First-principles data

[r2SCAN+rVV10] ordered Sr0.5Ca0.5Al2As2 (P-3m1, no. 164): E_form = -0.82 eV/atom
[DFT-r2SCAN] LiZn4P3 (R-3m) (remark: without LO-TO splitting): top zone-centre optical mode = 345 cm-1
[DFT-r2SCAN] Ti3Ru2CuSb3 (Imm2, no. 44): Debye velocity vD = 3.15 km/s, fastest elastic wave speed in any crystal direction = 5.46 km/s, lowest elastic wave velocity along any direction = 2.74 km/s, longitudinal acoustic impedance of the polycrystalline aggregate = 41.0 MRayl, κ_min (Cahill, 300 K) = 0.79 W/m·K
[r2SCAN+rVV10] LaZrOS2 (Pnma, no. 62): calculated electronic band gap = 0.00 eV